Task: estimate the HSE06 result for HfSi2Ge3N8 in C2/m (remark: doubtful: it includes the strain energy of another functional's geometry).
Answer: energy of mixing from Si3Ge3N8 and Hf3Ge3N8 in the R-3m structure 112.4 meV/atom